With r²SCAN + T-matrix and Boltzmann transport, we obtain for Zn at the Mg position in rock-salt MgO (neutral, defect concentration 1 × 10²⁰ cm⁻³) (remark: this method missed its lab check) a lattice thermal conductivity at 300 K (with only the defect's mass change) of 45.8 W/(m K) and a lattice thermal conductivity at 300 K (with only the defect's force-constant change) of 52.5 W/(m K). Calculations on gaseous SnCl2Br⁺ (singlet, cation of: bromodichlorotin) with ωB97X-D3(BJ) yield a Sn-Cl distance (center to ligand) of 2.220 Å, a Sn-Br distance of 2.350 Å, a Br-Sn-Cl angle of 121 degrees and a Cl-Sn-Cl angle of 117 degrees. With DFT-PBEsol, we obtain for wurtzite Al₀.₇₅Sc₀.₂₅N alloyed with La at 16.7% of the cation sites (film orientation (0001), -3% biaxial strain, single quasi-random Al₂₈Sc₁₂La₈N₄₈ supercell, lowest unconstrained path located for switching 48 formula units) (remark: not checked against measurements; the path passes a structure below both polar states; the saddle is unconfirmed) a switching barrier of 18.0 meV per formula unit. Calculations on the ionizing electron–Ni(CO)₂(PH₃) collision producing Ni(CO)(PH₃) + CO⁺ + 2e in the gas phase with PBE0-D3(BJ)//ωB97X-D3(BJ) (remark: not checked against measurements) yield a thermochemical threshold energy at 0 K of 15.55 eV. With RPBE, we obtain for a lone Co ad-atom on Cu(100) (unreacted on the surface) (remark: the same calculation in r2SCAN+rVV10 missed its lab check) a binding energy against the free atom (positive if bound) of 2.61 eV. Calculations on the reaction Co(Cp)* → Co* + (Cp)* on Si-terminated CoSi2(111) with harmonic transition-state theory on rev-vdW-DF2 (remark: this method missed its lab check on barriers) yield a log10 of the forward rate constant in s⁻¹ (200 °C) of -2.0, a log10 of the forward rate constant in s⁻¹ (300 °C) of 0.6, a log10 of the forward rate constant in s⁻¹ (400 °C) of 2.4 and a log10 of the backward rate constant in s⁻¹ (300 °C, per site at unit coverages) of 10.4. With r²SCAN+rVV10, we obtain for Y/Ti co-doped HfO₂ (6.25/3.12 cat.%, antipolar o-phase, Pbca) with 1.56% of its O sites vacant for charge balance (0 GPa, Hf₂₉Y₂TiO₆₃ quasirandom supercell, single configuration) a volume per cation site of 33.14 Å³. Calculations on the reaction O-H* + MoO2Cl2 → O-MoO2Cl* + HCl at a full inhibitor layer of CF3COOH (bound by CF3COOH + OH* → C2O2F3* + H2O; 3.4 per nm²), less one molecule per cell, on amorphous SiO₂ with 4.1 OH per 100 Å² of surface (A = 1.45 nm², P = 10 Pa) with transition-state theory on r²SCAN+rVV10 (remark: not checked against measurements; one patch of a glass that a learned potential made; the slab has a lower form; with estimated vibrations) yield a Arrhenius activation energy of the reaction from the adsorbed state (400 °C) of 0.86 eV, a log10 of the prefactor of the reaction from the adsorbed state in s⁻¹ (400 °C) of 11.5, a log10 of the rate constant of the reaction from the adsorbed state in s⁻¹ (400 °C) of 5.1, a log10 of the reverse rate constant in s⁻¹ (400 °C) of 8.9 and a log10 of the reaction probability per collision (400 °C) of -7.0. With HSE06 on r²SCAN geometries, we obtain for a Ga atom (neighbours O at 1.79, 1.85, 1.94 and 2.07 Å; nearest metal Ga at 3.01 Å; 2.43 Å from the defect) at an O vacancy (charge +2; the missing O was bonded to 3 Ga; nearest metals Ga at 2.4 Å, Ga at 2.5 Å, Ga at 2.6 Å, Ga at 3.5 Å and Ga at 3.5 Å) in Ga₂O₃ with an amorphous structure (remark: such values missed their lab check; a learned potential made the glass; includes a lasting rearrangement of the glass) a quadrupole coupling C_Q of ⁷¹Ga of 55.4 MHz and a field-gradient asymmetry η of 0.61. With r²SCAN + T-matrix and Boltzmann transport, we obtain for substitutional Br in diamond-cubic Ge [Fd3̄m] (1E20 defects/cc, defect charge +1, free-carrier scattering off) (remark: this method missed its lab check on dopants that give free carriers; rough, as its electronic state depends on the k-points; rough, as an atom is too loosely held to be harmonic) a lattice thermal conductivity at 200 K of 37.3 W/(m K), a lattice thermal conductivity at 400 K of 22.8 W/(m K) and a lattice thermal conductivity at 600 K of 16.7 W/(m K). Calculations on GeBr(g) + e⁻ → Ge⁻(g) + Br(g) with ωB97M-V//ωB97X-D3(BJ) (remark: not checked against measurements) yield a thermochemical threshold energy at 0 K of 2.27 eV. Calculations on the reaction Mo(PF₃)₅(g) + e⁻ → Mo(PF₃)₄⁺(g) + PF₃(g) + 2e⁻ with PBE0-D3(BJ)//ωB97X-D3(BJ) (remark: not checked against measurements) yield a thermochemical threshold energy at 0 K of 9.94 eV.